DFT results

monoclinic PbS (#11), pressure: 6 GPa | TPSS | calculated minimum direct energy gap 0.701 eV [expt.: PbS (rocksalt, Fm-3m) at ambient pressure: smallest direct gap 0.41 eV (300 K, direct)]
monoclinic CuAgCdGeS2Te2 (#5) | GW (G0W0 from HSE06) | calculated minimum direct energy gap 0.783 eV
InSb3N2As2 (P3m1) | HSE12 (remark: doubtful: it relaxed to a cell whose proportions differ from the given one's by over 8%) | calculated minimum direct energy gap 1.000 eV | m_h* (harmonic average over directions) 0.208 mₑ
monoclinic LiCuGa2Se2S2 (#5), +1.2% equibiaxial strain in (010) | DD-RSH-CAM | calculated minimum direct energy gap 3.099 eV